{"formula": "Zn2CaAs2", "sg": "P-3m1, no. 164", "case": "constrained to the CaZn2P2 lattice", "xc": "DFT-PBEsol", "m_h* (harmonic average over directions) [mₑ]": 0.159}
{"formula": "rock-salt sodium fluoride", "xc": "mBJ", "remark": "doubtful", "m_h* (harmonic average over directions) [mₑ]": 4.410}
{"formula": "cubic BaSnO3", "sg": "Pm-3m", "case": "at 20 GPa", "xc": "PW91", "remark": "doubtful", "m_h* (harmonic average over directions) [mₑ]": 0.972}
{"formula": "MgZnSe2", "sg": "P3m1", "xc": "DFT-PBE", "m_h* (harmonic average over directions) [mₑ]": 0.344}